At the r2SCAN ΔSCF on r2SCAN+rVV10 geometries level, a surface Cu atom (bonded to 9 Cu, and to Zn of the adsorbate; level with the adsorbate-free surface's top heavy atom; one of 3 alike) beside reacted ZnCl2 (split into ClZn (on Cu) and Cl (on Cu)) on bare Cu(111) (coverage 1.14 per nm²) (remark: its lab check passed, but had no case like this; other products may be lower) shows a Cu 2p3/2 binding energy (referenced to the Fermi level, calibrated to one measured line) of 932.75 eV, a Cu 2p3/2 chemical shift referenced to the substrate's own Cu 2p3/2 line of -0.05 eV, an initial-state contribution to the substrate-referenced copper 2p3/2 binding-energy shift of -0.07 eV and a final-state (screening) contribution to the Cu 2p3/2 binding energy shift from the substrate line of 0.02 eV.